DFT results

* interstitial O at the asymmetric 35.4° grain boundary (1 -4 1)/(-11 -4 5) (Σ27) in bcc Mo, site ranked 74 of 87 from the most stable by a learned potential, 0.79 solute atoms per nm²: r2SCAN shortest O-Mo distance 1.97 Å, Bader charge of the O solute -1.28 e, Voronoi volume of the O solute 9.9 Å³